Calculated properties

## tetragonal B₂Hf₂Mn (P4/mbm), point defect Re(Mn), 1/6 substitution
r2SCAN results
substitutional energy: -0.85 eV

## (1 1 0)-oriented orthorhombic MoSi₄Ti₃ surface (Cmc2₁), 11.7 Å thick
r2SCAN results
work function: 4.62 eV